Task: estimate the transition-state theory on optB88-vdW//r²SCAN+rVV10 result for the reaction Ru(EtCp)2 → C14H17Ru* + H* (by C-H scission; Ru(EtCp)2 = bis(ethylcyclopentadienyl)ruthenium) at a full inhibitor layer of 1,3-diisopropylimidazol-2-ylidene (bound by IiPr → C9H15N2* + ½ H2; 1.9 per nm²), less one molecule per cell, on pristine Ru(0001) (surface cell area 1.57 nm², p = 10 Pa) (remark: not checked against measurements; with estimated vibrations).
Answer: Arrhenius activation energy of the reaction from the adsorbed state (250 °C) 0.08 eV, log10 of the rate constant of the reaction from the adsorbed state in s⁻¹ (250 °C) 12.3, log10 of the reverse rate constant in s⁻¹ (250 °C) 7.0 and log10 of the reaction probability per collision (250 °C) 0.0